DFT results

[LAK on r2SCAN geometries] InGaZnO4 in the amorphous state, Zn atom (bonded to 5 O; 3.91 Å from the defect) at an O vacancy holding two H (charge 0; as two H on metals; the missing O was bonded to 3 In and 1 Ga; nearest metals Ga at 1.7 Å, In at 2.1 Å, In at 2.3 Å, In at 2.6 Å and Zn at 3.4 Å) (remark: such values missed their lab check; a learned potential made the glass): ⁶⁷Zn quadrupole coupling constant (C_Q) = 13.7 MHz